DFT results

Within r2SCAN on HSE06 geometries, the Fe-S pair (Fe_Ga–S_N) in wurtzite GaN (charge +1, spin 5/2, about C3v symmetry, nucleus: Ga with 3 N at 1.91 Å and 1 S at 2.26 Å, 3.75 Å from the atom with the most spin, mean of 3 alike) (remark: the isotropic part lacks core polarization; in a test radical the isotropic part was over 25% off the all-electron value) is found to have an isotropic ⁶⁹Ga hyperfine coupling a of -2.48 MHz and an axial ⁶⁹Ga hyperfine coupling b (A∥ = a + 2b) of 0.63 MHz.
The Mg-Sn pair (Mg_Ga–Sn_Ga) in β-Ga2O3 (charge +1, spin 1/2, on the Ga site with 6 O at a mean 2.00 Å and the Ga site with 6 O at a mean 2.00 Å, about C1 symmetry, nucleus: Ga with 4 O at 1.81 to 1.92 Å, 1.92 Å from the atom with the most spin) was studied in PBEsol on HSE06 geometries (remark: the isotropic part lacks core polarization), where its isotropic ⁶⁹Ga hyperfine coupling a equals -56.5 MHz and its axial ⁶⁹Ga hyperfine coupling b (A∥ = a + 2b) equals 1.78 MHz.
Within r2SCAN on HSE06 geometries, the Ga-vacancy pair (Ga_As–V_As) in ZB GaAs (charge 0, spin 1/2, about C1 symmetry, nucleus: Ga with 3 As at 2.47 to 2.50 Å and 1 Ga at 2.58 Å, 2.58 Å from the atom with the most spin) (remark: the isotropic part lacks core polarization; in a test radical the isotropic part was over 25% off the all-electron value) is found to have an isotropic ⁶⁹Ga hyperfine coupling a of 445 MHz and an axial ⁶⁹Ga hyperfine coupling b (A∥ = a + 2b) of 33.6 MHz.
The Cd-O pair (Cd_Ga–O_P) in cubic GaP (charge -1, spin 1/2, about C3v symmetry, nucleus: Ga with 1 O at 2.05 Å and 3 P at 2.38 to 2.40 Å, with the most spin, mean of 3 alike) was studied in DD-PBE0 on HSE06 geometries (remark: this charge is never the stable one; probably depends on the cell's size; the isotropic part lacks core polarization), where its isotropic ⁶⁹Ga hyperfine coupling a equals 629 MHz and its axial ⁶⁹Ga hyperfine coupling b (A∥ = a + 2b) equals 16.9 MHz.